[MS1] SrBaZnN2 [I4mm, tetragonal]: volume = 21.0 Å³ per atom
[DFT-PBEsol] Sc3In3AlN7 [R3m, rhombohedral]: volume = 11.3 Å³ per atom
[EAM (force field)] PdAu [C2/m, monoclinic]: volume = 15.8 Å³ per atom
[OFR2] ScZr3N [Pm-3m]: volume = 18.7 Å³ per atom
[DFT-r2SCAN] K2AgSbO4 [I-4], +1% biaxial strain in the (001) plane: volume = 18.3 Å³ per atom
[DFT-r2SCAN] SrCaAg2P2 [P-3m1, trigonal]: volume = 22.1 Å³ per atom
[DFT-r2SCAN] HfFeNiSi2 [I-4m2, tetragonal], -0.8% uniaxial strain along [001]: volume = 13.2 Å³ per atom
[DFT-r2SCAN] NiAl2 [I4/mcm, tetragonal]: volume = 13.6 Å³ per atom